First-principles data

α-cristobalite SiO2(101) with 4.9 single silanols per nm², band of the O-H stretch of OH bonded to Ru and Si (one mode per cell) at the reacting site after the step O-Ru(C5H5)* + H2O → O-Ru(OH)* + CpH (earlier: RuCp2 binds at O-H and loses Cp as CpH), 1.6 nm² cell by DFT-PBEsol (remark: the product may have lower forms) → average length of the stretching bonds 0.980 angstrom
bare beta-Si3N4 (0001), band of the C-H stretch of CH3 bonded to N (the lower in wavenumber of 2 such; one mode per cell) at the reacting site after the step SiMe3(NMe2) → SiMe3* + NMe2*, computational cell 1.5 nm² in area by r2SCAN+rVV10 (remark: the product may have lower forms) → average length of the stretching bonds 1.100 angstrom, Cartesian spring constant between the bonded atoms along the internuclear axis 27.2 eV/Å²